DFT results

## low-density a-InGaZnO4 model with ρ = 4.75 g·cm⁻³, O atom (bonded to 2 In and 2 Zn; 2.97 Å from the defect) at an O vacancy (charge +2; the missing O was bonded to 1 In and 3 Zn; nearest metals In at 2.0 Å, Zn at 2.0 Å, Zn at 2.3 Å, Zn at 3.1 Å and Zn at 3.2 Å)
LAK on r²SCAN geometries results
remark: such values missed their lab check; a learned potential made the glass; the sign means little, as η is near 1
quadrupole coupling C_Q of ¹⁷O: 2.48 MHz